MoV5 (space group Cmmm) by DFT-r2SCAN => elastic constant (C11) 227 GPa, elastic constant (C12) 162 GPa, elastic constant (C13) 118 GPa, elastic constant (C22) 240 GPa, elastic constant (C23) 109 GPa, elastic constant (C33) 276 GPa
Zn2AgRh (space group P4/mmm) by DFT-r2SCAN => nearest neighbours (Rh–Zn) 2.57 Å, nearest neighbours (Ag–Zn) 2.75 Å
Au2Ag3Sr2 (space group C2/m) by DFT-r2SCAN => absorption of a small sphere in water (400 to 700 nm) 34 μm²/μm³, absorption of a small sphere in water (700 to 1350 nm) 5.5 μm²/μm³
SbNS2Cl6 (space group Immm) by r²SCAN+rVV10 => electron mass (along b) 0.46 m_e, electron mass (along a) 0.62 m_e, electron mass (along c) 0.94 m_e
VMgCaF6 (space group P-31c) by r²SCAN+SOC => orbital moments (spins along c, V) -0.026 μB, orbital moments (spins along [1 −1 0], V) -0.025 μB
AuPd5Fe6 (space group Immm) by DFT-r2SCAN => energy of formation -0.09 eV/atom
Sr2MgIr4Sn3 (space group P-4m2) by DFT-r2SCAN => unscreened plasma energy of free electrons 3.47 eV, least unscreened plasma energy over polarisations 3.28 eV, lowest plasmon 13.68 eV, plasmonic quality −ε1/ε2 at 633 nm 0.10, sunlight absorbed by an opaque piece 43 %, daylight through a 10 nm film 27 %
In3Cu2NiZrSc2 (space group Amm2) by DFT-r2SCAN => plasma frequency 2.71 eV, rms Fermi velocity 3.23 ×10⁵ m/s, resistivity times mean free path 23.0 ×10⁻¹⁶ Ω m², lowest plasma frequency 1.18 eV, highest plasma frequency 4.25 eV, resistivity times mean free path along best axis 10.2 ×10⁻¹⁶ Ω m²
LiKSbBr6 (space group P312) by r²SCAN+rVV10 => sizes of spin moments (with spin-orbit coupling, Sb) 0.16 μB
Ag12Ba (space group I4/mmm) by DFT-r2SCAN => interband ε2 (0.5 eV) 125, interband ε2 (0.75 eV) 67, interband ε2 (1 eV) 53, interband ε2 (1.25 eV) 26, interband ε2 (1.5 eV) 16, interband ε2 (2 eV) 6.9
GaPd2BaSb (space group P4/nmm), recoil-free γ-ray resonance absorption by antimony-121 by DFT-r2SCAN => isomer shift against InSb (Sb) 0.88 mm/s, quadrupole coupling (Sb) -4.13 mm/s, field gradient Vzz (Sb) 9.42 ×10²¹ V/m², field gradient's asymmetry (Sb) 0.00
NiTi2 (space group I4/mcm) by DFT-r2SCAN => plasma frequency 2.16 eV, rms Fermi velocity 1.65 ×10⁵ m/s, resistivity times mean free path 18.9 ×10⁻¹⁶ Ω m², lowest plasma frequency 2.00 eV, highest plasma frequency 2.45 eV, resistivity times mean free path along best axis 16.3 ×10⁻¹⁶ Ω m²